DFT results

## Sr2PbO4-type cadmium stannate(0 1 0) slab, 5.0 Å thick film
LDA results
computed minimum direct band gap: 0.919 eV